Within DFT-PBE, Mo2Rh2Cu (space group I4mm) is found to have a density of 10.71 g/cm³, a mean distance to the nearest neighbour of 2.688 Å, a lattice constant a of 2.759 Å, a lattice constant c of 18.79 Å and a mean distance from the Rh site to its 12 nearest neighbours of 2.728 Å.

FeRhPdNi (space group Pmmm) was studied in DFT-PBEsol, where its density equals 10.62 g/cm³, its mean distance to the nearest neighbour equals 2.579 Å, its lattice constant a equals 3.571 Å, its lattice constant b equals 3.721 Å, its lattice constant c equals 3.810 Å and its mean distance from the Rh site to its 12 nearest neighbours equals 2.618 Å.